DFT results

1. YNi12B6 (R-3m): r2SCAN meta-GGA highest phonon energy 80 meV
2. ordered TiSb0.5P0.5 (P6_3/mmc): r2SCAN meta-GGA highest phonon energy 50 meV
3. orthorhombic perovskite SrNbO3: r2SCAN meta-GGA highest phonon energy 91 meV
4. ScAl3 (P63/mmc): r2SCAN meta-GGA highest phonon energy 45 meV
5. Mg6Si2N (Fm-3m): r2SCAN meta-GGA highest phonon energy 68 meV
6. Ca2LaRh (Cmcm): r2SCAN meta-GGA highest phonon energy 24 meV
7. Hf5Ge3 (P6_3/mcm): r2SCAN meta-GGA highest phonon energy 32 meV
8. LaAu2Si2 (I4/mmm): PBEsol+SOC highest phonon energy 52 meV
9. BaPtSi (P2_13): PBEsol+SOC highest phonon energy 46 meV
10. monoclinic ZrO2 (P21/c), holes: PBEsol on HSE06 bands highest phonon energy 101 meV
11. Sc3P2 (Pnma): r2SCAN meta-GGA highest phonon energy 44 meV
12. Sc5Bi4Se (I4/mmm): r2SCAN meta-GGA highest phonon energy 30 meV
13. η-W6Ni6C: r2SCAN meta-GGA highest phonon energy 74 meV
14. TiPdPtAu (I-4m2): PBEsol+SOC highest phonon energy 31 meV
15. La6As2P3Se (C2/m): r2SCAN meta-GGA highest phonon energy 32 meV
16. BaPdIn6 (P4/mmm): r2SCAN meta-GGA highest phonon energy 23 meV
17. alpha-WB (I41/amd): r2SCAN meta-GGA highest phonon energy 86 meV
18. C14 Laves phase YbMg2: PBEsol+SOC highest phonon energy 38 meV
19. In3S4 (Fd-3m): r2SCAN meta-GGA highest phonon energy 37 meV
20. Rh2Si (Pnma): r2SCAN meta-GGA highest phonon energy 48 meV
21. ThRh2B2C (I4/mmm): PBEsol+SOC highest phonon energy 160 meV
22. Ti3Mn2Ag (P4/mmm): r2SCAN meta-GGA highest phonon energy 44 meV
23. MnP-type MoAs (Pnma): r2SCAN meta-GGA highest phonon energy 35 meV
24. B2 ScIr: r2SCAN meta-GGA highest phonon energy 44 meV